compound & space group & case & theory & result \\
\hline
antimony tritelluride & R$\bar{3}$m & nanosheet, 3-layer-thick film & DFT (LDA) & calculated lowest direct band-gap energy E$_{dir}$ 0.244 eV \\
Cl4 N4 Sn1 Ti1 Zr2 & Fmm2 & - & PBE+D3(BJ) & bulk modulus B$_0$ 40 GPa \\
Ge6 Nb1 Ta2 & C222 & - & DFT-PBE & volume 16 Å3/atom \\
rutile stannic oxide & P4$_2$/mnm & neutral vacant tin site, 24-atom host supercell & hybrid DFT (HSE06) & calculated energy gap between occupied and unoccupied states 0.000 eV; M$_{tot}$ per cell 4 μB; largest local magnetic moment (spin contribution) 0.611 μB \\
Ge1 Ni4 Si1 & Pmn2$_1$ & (100) face, slab thickness = 7.5 Å & DFT (LDA) & density of states N(E) averaged over approximately E$_F$ ± 0.2 eV 0.665 states/eV per atom \\
Ga1 Ru3 & P6$_3$/mmc & - & BLYP & density of states N(E) averaged over approximately E$_F$ ± 0.2 eV 1.407 states/eV per atom; spin polarisation of the electronic states near the Fermi level 11.90 %; largest local magnetic moment (spin contribution) 0.221 μB \\
manganese aluminium boride MAB phase & Cmmm & (100) face, slab thickness = 8.6 Å & DFT-PBEsol & work function Φ 4.6 eV \\
CoNiSi2 & Pmm2 & (110) surface, 8.7 Å film & DFT-PBE & mean nearest-neighbour distance 2.310 angstrom; height difference between the highest and lowest nuclei in the film 6.707 angstrom; shortest interatomic distance 2.245 angstrom \\